Simulation summary

La2Sc2CBi2 (I4/mmm) | r2SCAN+rVV10 | interband ε2 (3 eV): 12 | interband ε2 (5 eV): 10
In2MgPt2 (Pmmn) | r2SCAN meta-GGA | volume: 19 Å³ per atom
K3LaP2S8 (P21/c) | r2SCAN+rVV10 | formation energy: -1.3 eV per atom
Mg8Cu2Zn (Immm) | r2SCAN meta-GGA | nearest neighbours (Mg–Cu): 2.74 Å | nearest neighbours (Mg–Mg): 2.85 Å | nearest neighbours (Mg–Zn): 2.87 Å
Cl2Ni3O10Se4 (C2/m) | r2SCAN+U | computed least direct gap slope with log volume: -2.51 eV | log moment slope with log volume: 0.01 | hydrostatic bulk modulus: 45.9 GPa
Pt5Sc4 (P63/mcm) | r2SCAN meta-GGA | permittivity at 633 nm (ε1): -4.4 | permittivity at 633 nm (ε2): 21
CrNi2Pt9 (P4/mmm) | r2SCAN meta-GGA | electrons per atom (filled shells, Cr 3d): 4.9 | band centre from the Fermi level (filled shells, Cr 3d): -2.24 eV | electrons per atom (filled shells, Ni 3d): 8.7 | band centre from the Fermi level (filled shells, Ni 3d): -2.00 eV | electrons per atom (filled shells, Pt 5d): 8.9 | band centre from the Fermi level (filled shells, Pt 5d): -3.67 eV
CoSiF6·6H2O (P-1) | r2SCAN+U+rVV10 | elastic constant (C44): 17.6 GPa | elastic constant (C55): 17.6 GPa | elastic constant (C66): 16.6 GPa | elastic constant (C14): -1.1 GPa | elastic constant (C15): 0.3 GPa | elastic constant (C16): 0.7 GPa
C14H12F2MnO6 (P21/c) | r2SCAN+rVV10 | energy above hull: 206 meV/atom | cohesive energy: 5.12 eV/atom | density: 1.83 g/cm³
B4N3Ni4Y3 (I4/mmm) | r2SCAN meta-GGA | elastic constant (C11): 310 GPa | elastic constant (C12): 158 GPa | elastic constant (C13): 114 GPa | elastic constant (C33): 404 GPa | elastic constant (C44): 98.8 GPa | elastic constant (C66): 158 GPa
CsF11Pa2 (Ibam) | r2SCAN meta-GGA | mean Bader charge (Cs): 0.97 e | mean Bader charge (Pa): 3.30 e | mean Bader charge (F): -0.69 e
C2Ru2Sr (Fddd) | r2SCAN meta-GGA | resistivity times mean free path along worst axis: 55.3 ×10⁻¹⁶ Ω m²
GaMn4Ta3 (P4/mmm) | r2SCAN meta-GGA | states at Fermi level with spin-orbit coupling: 0.35 per eV per atom
Sc3Y (Pmm2) | r2SCAN meta-GGA | volume: 27 Å³ per atom
K3Ag2ZnF9 (C2/m) | r2SCAN meta-GGA | energy above hull: 16 meV/atom | cohesive energy: 3.47 eV/atom | density: 4.17 g/cm³
P8VW3 (Cm) | r2SCAN meta-GGA | bulk modulus: 185 GPa